When a missing barium atom (v_Ba) in Ba2LaTaO6 (space group C2/m) is calculated with r2SCAN with HSE06 band edges (remark: further charges may be stable), the (2+/-) transition level above the valence band is 0.73 eV, the (2+/-) transition level below the conduction band is 4.36 eV, the (-/2-) double acceptor level above the valence band is 1.13 eV and the (-/2-) double acceptor level below the conduction band is 3.97 eV. We ran r²SCAN on the (11-20) surface of Ba3In(BO3)3 (space group R-3) (ending in half a plane of Ba2O2 over Ba) and found that its surface energy is 0.82 J/m^2. We ran r2SCAN+rVV10 on RhVTe4 (space group Cm) and found that its magnetic moment is 0.00 μ_B/atom. When the (11-20) surface of Cu6Zn3As4S12 (space group R3) (ending in As over S and ZnS, from the bulk band edges) is calculated with HSE, the conduction band minimum below the vacuum level is 3.92 eV. We ran r2SCAN with HSE06 band edges on Si on Al's site in CuMg2AlSe4 (space group I-42m) (in the growth that favours it most) (remark: further charges may be stable) and found that its energy of formation for net charge +1 with the electron chemical potential at the VBM is -0.50 eV, its energy of formation for net charge 0 with the electron chemical potential at the VBM is 1.71 eV and its energy of formation for net charge -1 with the electron chemical potential at the VBM is 3.90 eV. When the Ca5InAl2(101) surface (space group I4/mcm) (terminated by half a plane of Ca, with In beneath) is calculated with r²SCAN, the vacuum work function is 3.15 eV. We ran r²SCAN on an indium–oxygen divacancy (v_In–v_O) in InGaZnO4 (space group P2/m) (ordered arrangement of the alloy atoms) and found that its metastable (+/0) donor level above the valence band is -0.28 eV. We ran r²SCAN on the random-alloy phase of In0.625Mn0.375N (space group P63mc) and found that its atomic volume is 14.0 Å^3/atom. When the Ti2Co6B(111) surface (space group Fm-3m) (TiCo3-terminated, with B beneath) is calculated with r²SCAN, the vacuum work function is 5.22 eV. We ran HSE on the ordered AlSb0.5P0.5(101) surface (space group I-42d) (terminated by half a plane of Sb, with Al beneath, from the bulk band edges) and found that its conduction band minimum below the vacuum level is 3.62 eV. We ran r2SCAN+rVV10 on the antiperovskite Sr3BiN(210) surface (terminated by half a plane of SrBi, with Sr2N beneath) and found that its E_CBM − ESS (lowest unoccupied surface state) is 0.23 eV and its average surface stress (fxx + fyy)/2 (positive in tension) is 0.3 N/m. When the (10-17) surface of MgCdO2 (space group R-3m) (ending in half a plane of O over Mg, from the bulk band edges) is calculated with HSE, the conduction band minimum below the vacuum level is 3.51 eV.